Q: What does LDA give for Y2PtCd (Fm-3m)?
A: The volume is 21.7 Å³/atom.

Q: What does GGA-PBEsol give for Rb₃GaH₆ (Fm3̄m)?
A: The volume is 16.7 Å³/atom.

Q: What does r2SCAN+rVV10 give for TaSiTe (P4/nmm)?
A: The volume is 21.0 Å³/atom.

Task: estimate the BLYP result for Ir₂CdAl (P4/mmm).
Answer: volume 16.3 Å³/atom